Computed values

a shorted capacitor of polar (Pca21) Hf0.5Zr0.5O2 (111) between Ru(0001) electrodes (6 cation planes thick, ordered alloy, hcp Ru strained to fit the film, abrupt single-domain model, polarization counted from cubic fluorite, with 1/2 O removed for each outermost cation at its top interface, polarized toward the top interface) was studied in LDA on r²SCAN+rVV10 geometries (remark: the same calculation in HSE06 missed its lab check), where its electron barrier (interface that the polarization points away from) equals 1.44 eV, its electron barrier (interface that the polarization points toward) equals 1.29 eV, its hole barrier (interface that the polarization points away from) equals 2.53 eV and its hole barrier (interface that the polarization points toward) equals 2.68 eV.